Calculated properties

r²SCAN run on Li2CaSiO4 (#121) (remark: without LO-TO splitting) finished: highest zone-center phonon frequency = 889 cm-1
r2SCAN+rVV10 run on RbCrSnS4 (#6) (remark: without LO-TO splitting) finished: highest zone-center phonon frequency = 356 cm-1